r2SCAN meta-GGA run on orthorhombic Np2PdNaS4 (space group No. 63) finished: DOS at the Fermi level = 0.32 per eV per atom
r2SCAN+rVV10 run on Na2LaAcSe4 (space group P2/m) finished: mean Bader atomic volume of sodium = 10.1 Å3, mean Bader atomic volume of lanthanum = 22.2 Å3, mean Bader atomic volume of actinium = 25.4 Å3, mean Bader atomic volume of selenium = 41.1 Å3
HSE06 hybrid DFT run on monoclinic MgCuLaTe3 (space group No. 11) finished: computed band gap = 1.00 eV
r2SCAN meta-GGA run on monoclinic ZrCuLiS3 (space group No. 11) finished: electron effective mass at 14° from the a axis = 0.44 m_0, electron effective mass along b = 0.46 m_0, electron effective mass at 14° from the normal to the ab plane = 1.5 m_0
r2SCAN meta-GGA run on hexagonal ZrHfCS (space group No. 186) finished: ε2^inter(0.5 eV) = 45, ε2^inter(0.75 eV) = 40, ε2^inter(1 eV) = 36, ε2^inter(1.25 eV) = 30, ε2^inter(1.5 eV) = 23, ε2^inter(2 eV) = 10
r2SCAN meta-GGA run on NaAg(NO2)2 (space group Fdd2) finished: energy above hull (E_hull) = 143 meV atom⁻¹, atomisation energy per atom = 3.66 eV atom⁻¹, mass density = 3.37 g/cc; vs measured: density 3.26 g/cm³ (II, 298 K)
HSE06 hybrid DFT run on cubic RhK2RbH6 (space group No. 225) finished: computed band gap = 4.73 eV
r2SCAN meta-GGA run on Ba3Sr6Zn (space group P-3m1) finished: mean atomic volume = 56.4 Å³ per atom
r2SCAN meta-GGA run on monoclinic Sn4In2Sr3 (space group No. 12) finished: DOS at the Fermi level = 0.14 per eV per atom
r2SCAN meta-GGA run on orthorhombic CuTi4C2 (space group No. 63) finished: mean atomic volume = 12.6 Å³ per atom
r2SCAN shifted to the HSE06 gap run on TbZnB5O10 (space group P21/c) finished: index of refraction at 589 nm along a principal axis tilted 11° from a = 1.73, RI at 589 nm (along b) = 1.75, refractive index n for 589 nm light polarised at 52° to the c axis = 1.76
r2SCAN+rVV10 run on monoclinic DyPr2Tl3Te6 (space group No. 12) finished: mean atomic volume = 35.5 Å³ per atom
r2SCAN meta-GGA run on RbMgAlH6 (space group Imma) finished: effective mass of electrons along the crystallographic a axis = 0.44 m_0, me* along c = 0.46 m_0, electron effective mass along b = 0.49 m_0
r2SCAN meta-GGA run on rhombohedral Y2Fe17 (space group R-3m) finished: number of electrons in occupied 4d states per Y atom = 2.3, band center ε_4d − EF of occupied Y states = -2.18 eV, number of electrons in occupied 3d states per Fe atom = 6.8, band center ε_3d − EF of occupied Fe states = -2.44 eV
HSE06 hybrid DFT run on monoclinic AgTl2Rb3Cl6 (space group No. 12) finished: computed band gap = 4.50 eV
r2SCAN+rVV10 run on monoclinic Cs4H2IBr (space group No. 10) finished: hole effective mass along [010] = 8.0 m_0, effective mass of holes at 18° to the c-axis = 16 m_0, hole effective mass mh* at 18° from the (100) normal = 24 m_0